Calculated properties

substitutional Nb on the S site in freestanding 2H-MoS2 monolayer
functional: rev-vdW-DF2
remark: a lower bound, as the guest's own compounds aren't counted; not checked against measurements
formation energy of the neutral defect, Mo-rich, relative to body-centred cubic Nb: 2.92 eV
formation energy of the neutral defect, S-rich, relative to body-centred cubic Nb: 4.25 eV

Au on Pt's site in free-standing monolayer 1T-PtSe2
functional: rev-vdW-DF2
remark: not checked against measurements
formation energy when neutral (from fcc Au and fcc Pt): 1.74 eV

WSe2 (2H, freestanding monolayer, 2% biaxial compression) with O in place of one Se atom
functional: rev-vdW-DF2
remark: not checked against measurements
neutral-state formation energy with gaseous O2 and solid selenium as the reference phases: -2.16 eV

WS2 (2H, freestanding monolayer, 2% biaxial compression) with Cl in place of one S atom
functional: r²SCAN+rVV10
remark: not checked against measurements
E_f (q = 0) relative to Cl2 gas and α-S: 1.51 eV

intralayer Cr interstitial in free-standing monolayer 2H-MoSe2
functional: hybrid DFT (HSE06)
remark: the same atoms are lower as another defect; a hybrid suits the metal reservoir poorly; not checked against measurements
formation energy for charge state q = 0, with μ_Cr from body-centered cubic Cr: 3.83 eV

substitutional P on the In site in freestanding InSe monolayer
functional: r²SCAN+rVV10
remark: a lower bound, as the guest's own compounds aren't counted; not checked against measurements
neutral-defect formation energy (indium-rich, P from black phosphorus): 2.46 eV
neutral-defect formation energy (selenium-rich, P from black phosphorus): 1.26 eV

complex of Mo_Te and an adjacent in-plane V_Te in a free-standing 2H-phase MoTe2 monolayer
functional: rev-vdW-DF2
remark: the same atoms are lower as another defect; not checked against measurements
formation energy when neutral (from bcc Mo and solid Te): 6.00 eV
formation energy in charge state 0 with the chemical potentials at the Mo-rich limit: 5.47 eV
formation energy in charge state 0 with the chemical potentials at the Te-rich limit: 6.54 eV

P_S in a penta-PdS2 single layer without substrate
functional: r²SCAN+rVV10
remark: not checked against measurements
formation energy when neutral (from black P and α-S): 0.55 eV

Hf-substitutional Fe in freestanding ML 1T-HfS2
functional: hybrid DFT (HSE06)
remark: a hybrid suits the metal reservoir poorly; not checked against measurements
formation energy when neutral (from bcc Fe and hcp Hf): 5.16 eV

Sb on N's site in free-standing monolayer h-BN
functional: hybrid DFT (HSE06)
remark: depends on the cell's size; a lower bound, as the guest's own compounds aren't counted; not checked against measurements
neutral-state formation energy at B-rich chemical potentials, with solid antimony as the Sb source: 3.63 eV
neutral-state formation energy at N-rich chemical potentials, with solid antimony as the Sb source: 6.30 eV

S-substitutional Bi in freestanding ML 1T-SnS2
functional: r²SCAN+rVV10
remark: not checked against measurements
formation energy of the neutral defect relative to solid Bi and α-S: 2.39 eV

substitutional N on the S site in freestanding GaS monolayer
functional: r²SCAN+rVV10
remark: not checked against measurements
E_f (q = 0) relative to N2 gas and α-S: 2.26 eV

H adsorbed on free-standing monolayer 1T-ZrS2
functional: hybrid DFT (HSE06)
remark: depends on the cell's size; not checked against measurements
neutral defect formation energy referenced to H2 gas: 0.88 eV